DFT results

[r2SCAN with independent particles and HSE06's gap, at long wavelengths] hafnium zirconate (HfZrO4) (P2_1/c, #14): long-wave birefringence by independent particles = 0.111, long-wave refractive index by independent particles = 2.04
[r2SCAN+rVV10] LiSrP (P-6m2, #187): density = 3.12 g/cm³, energy above competing phases = 90 meV/atom, cohesive energy = 3.44 eV/atom
[a learned potential, on a structure that the potential relaxed and DFT didn't] KCaNbS4 (Pnma): volume by a learned potential, on a structure that it relaxed and DFT didn't = 29.96 Å³ per atom, formation energy by a learned potential, on a structure that it relaxed and DFT didn't = -1.507 eV per atom, energy above rivals by a learned potential, on a structure that it relaxed and DFT didn't = 90 meV per atom
[r²SCAN] half-Heusler LiMgBi: formation energy = -0.36 eV per atom
[r²SCAN] YTeCl (Pmmn, #59): electron effective mass = 1.12 electron masses
[r²SCAN] Mg4GeS5 (I4, #79): density = 3.01 g/cm³, energy above competing phases = 69 meV/atom, cohesive energy = 3.90 eV/atom
[r²SCAN] KNa2VO4 (I-42m, #121): formation energy = -2.36 eV per atom
[r²SCAN] Cu2BeZn (P4/mmm): calculated band gap = 0.00 eV
[GGA-PBEsol] Sc2Mg2HgCd3 (R3m, #160): magnetic moment = 0.00 μB per atom
[DD-r2SCANH] calcium titanium trioxide (CaTiO3) (P4/mbm, #127): excess of the least direct gap over the band gap by DD-r2SCANH = 0.22 eV
[r²SCAN] cubic indium digermanate: formation energy = -1.84 eV per atom
[HSE] YCr2Se4 (C2/m, #12): magnetic moment = 1.00 μB per atom
[r²SCAN] SrCaTl16 (P4/mmm, #123): density = 10.57 g/cm³, energy above competing phases = 24 meV/atom, cohesive energy = 2.18 eV/atom, states at Fermi level = 0.48 per eV per atom
[r2SCAN, from the optical spectrum] CaMgCd (P4/nmm): plasma energy of the free electrons = 5.55 eV
[HSE] Ba2TiPoO6 (Fm-3m, #225): calculated band gap = 3.37 eV
[r²SCAN] ThRuSi3 (I4mm, #107): volume = 17.7 Å³ per atom
[r²SCAN] HfReOs (Imma, #74): formation energy = -0.40 eV per atom
[r2SCAN+rVV10] CoSc(BO3)2 (R-3, #148): magnetic moment = 0.00 μB per atom
[r2SCAN+rVV10] Rb2TlAsF6 (Fm-3m, #225): density = 4.77 g/cm³, cohesive energy = 3.67 eV/atom
[LDA] palladosilicide (dipalladium silicide): density = 9.83 g/cm³, states at Fermi level = 0.19 per eV per atom; vs experiment: density = 9.6 g/cm³
[r2SCAN+rVV10] Rb2Cu2TiS4 (P4_2/mcm, #132): magnetic moment = 0.00 μB per atom
[r²SCAN] ScCo2Ge2 (I4/mmm, #139): formation energy = -0.45 eV per atom
[r²SCAN] CaTaN2 (R-3m, #166): phonon-limited resistivity at 300 K along the best direction = 53.61 μΩ cm, ratio of the highest to the lowest resistivity by direction = 1.84, phonon-limited resistivity at 77 K by Ziman's formula in r2SCAN = 10.62 μΩ cm, rise of the phonon-limited resistivity with temperature at 300 K in r2SCAN = 0.388 % per K, Drude lifetime of the electrons at 300 K in r2SCAN = 2.7 fs, plasma energy in r2SCAN = 5.35 eV
[a learned potential, on a structure that the potential relaxed and DFT didn't] HfAs (P63/mmc): volume by a learned potential, on a structure that it relaxed and DFT didn't = 19.98 Å³ per atom, formation energy by a learned potential, on a structure that it relaxed and DFT didn't = -1.142 eV per atom, energy above rivals by a learned potential, on a structure that it relaxed and DFT didn't = 42 meV per atom
[r²SCAN] La2Ni2I (Ama2, #40): magnetic moment = 0.00 μB per atom
[r2SCAN+rVV10] sodium beryllium borate fluoride (NaBe2(BO3)F2) (R-3c, #167): calculated band gap = 7.20 eV
[r2SCAN with independent particles and HSE06's gap, where absorption reaches 1 per μm] MgSn4O2(BO3)2 (P-4, #81) (remark: by direct transitions alone, 0.35 eV above the indirect gap): photon energy at which absorption reaches 1 per μm = 3.20 eV
[r2SCAN, of the electrons alone] strontium metavanadate (SrV2O6) (C2/m, #12): birefringence = 0.223, refractive index = 1.934
[r²SCAN] MgNi3In2 (P6/mmm, #191): density = 7.14 g/cm³, energy above competing phases = 45 meV/atom, cohesive energy = 3.57 eV/atom, states at Fermi level = 0.45 per eV per atom
[r2SCAN+rVV10] Na8PdBi7Sb2 (P4/mmm): density = 6.94 g/cm³, energy above competing phases = 41 meV/atom, cohesive energy = 2.41 eV/atom, states at Fermi level = 0.39 per eV per atom
[r²SCAN] lithium metaplumbate (Li2PbO3) (C2/c, #15): magnetic moment = 0.00 μB per atom
[an independent-particle absorption spectrum (r2SCAN+rVV10, shifted to HSE06's gap)] ScAlCO (R-3m): limiting solar efficiency of a film 100 nm thick = 1.9 %, birefringence at 589 nm = 0.167, refractive index at 589 nm = 2.88, calculated height of the onset of absorption above the band gap = 1.73 eV